Simulation summary

Within HSE06, Bi2 O4 Sr1 in C2/m is found to have a computed monolayer band gap of 4.31 eV.

I6 Li2 Pd1 in P-31m was studied in HSE06, where its computed monolayer band gap equals 1.39 eV.

Within r2SCAN+rVV10, C10H8Cl2Cu2N2 in P21/c is found to have a computed monolayer band gap of 0.61 eV and a computed Eg,dir (monolayer) of 0.67 eV.

Within HSE06, Ca2IBr3 in R-3m is found to have a computed monolayer band gap of 5.64 eV.

Within HSE06, Br1 O2 Sb1 Zn1 in P21/m is found to have a computed monolayer band gap of 3.94 eV.

Within HSE06, O5 S1 Te1 in P-1 is found to have a computed monolayer band gap of 4.79 eV.

O8 Re2 Zn1 in P-3m1 was studied in HSE06, where its computed monolayer band gap equals 5.85 eV.

Within r2SCAN+rVV10, As1 Bi1 Sb2 in R3m is found to have a computed monolayer band gap of 0.33 eV and a computed Eg,dir (monolayer) of 0.67 eV.

Ga1 Rh1 Se3 in P21/m was studied in HSE06, where its computed monolayer band gap equals 1.60 eV.

Within HSE06, C4H7LiO2 in P21/c is found to have a computed monolayer band gap of 6.66 eV.

Within r2SCAN+U+rVV10, LiV3Cl8 in R-3m is found to have a computed monolayer band gap of 0.00 eV and a computed band gap of the insulating spin channel in the monolayer of 5.34 eV.

C4H8ClCuOS in P21/c was studied in HSE06, where its computed monolayer band gap equals 4.78 eV.

Within r2SCAN+rVV10, Ba1 F10 Te2 in C2/c is found to have a computed monolayer band gap of 6.11 eV, a computed Eg,dir (monolayer) of 6.22 eV and a computed SOC-included band gap Eg of the monolayer of 6.02 eV.

Within HSE06, As2 Hg1 in C2/m is found to have a computed monolayer band gap of 1.09 eV.

Cl5 Pu1 Sn1 in P21/m was studied in HSE06, where its computed monolayer band gap equals 3.26 eV.

Cl2 Hf1 S2 in C2/m was studied in HSE06, where its computed monolayer band gap equals 2.88 eV.

Ag1 I1 in P4/nmm was studied in HSE06, where its computed monolayer band gap equals 3.15 eV.

Within HSE06, Fe(OH)Cl in P21/c is found to have a computed monolayer band gap of 3.96 eV.

Mo1 S4 Ta1 in Cmm2 was studied in HSE06, where its computed monolayer band gap equals 0.70 eV.

Within HSE06, Ga2 Mg1 S2 Se2 in R-3m is found to have a computed monolayer band gap of 2.62 eV.

Within r2SCAN+rVV10, Br4 Ca1 Pb1 in C2/m is found to have a computed monolayer band gap of 3.80 eV, a computed Eg,dir (monolayer) of 4.08 eV and a computed SOC-included band gap Eg of the monolayer of 3.21 eV.

S1 Se3 Sn2 in P-1 was studied in HSE06, where its computed monolayer band gap equals 1.56 eV.

Cl1 Cu1 Se1 Te1 in P21/c was studied in HSE06, where its computed monolayer band gap equals 2.02 eV.

Within HSE06, Pt1 Se4 Te1 in C2/m is found to have a computed monolayer band gap of 1.07 eV.

NiPtCl6 in P-31c was studied in HSE06, where its computed monolayer band gap equals 3.46 eV.

F4 In2 Pb1 in I4/mmm was studied in r2SCAN+rVV10, where its computed monolayer band gap equals 2.94 eV, its computed Eg,dir (monolayer) equals 3.31 eV and its computed SOC-included band gap Eg of the monolayer equals 2.85 eV.

Within r2SCAN+rVV10, Bi1 Li1 O4 Pb2 in Pmmn is found to have a computed monolayer band gap of 3.34 eV and a computed Eg,dir (monolayer) of 3.49 eV.

Au1 S2 Sb1 in P-1 was studied in r2SCAN+rVV10, where its computed monolayer band gap equals 2.23 eV and its computed SOC-included band gap Eg of the monolayer equals 2.08 eV.

As2 Ge1 Se4 in R-3m was studied in HSE06, where its computed monolayer band gap equals 1.00 eV.

Within HSE06, C4H6ClN3Zn in P21/c is found to have a computed monolayer band gap of 6.10 eV.

Within HSE06, Ga1 H8 N4 Na1 in P21/c is found to have a computed monolayer band gap of 4.59 eV.

At2 Br1 Gd1 in C2/m was studied in r2SCAN+rVV10, where its computed monolayer band gap equals 2.42 eV and its computed SOC-included band gap Eg of the monolayer equals 1.75 eV.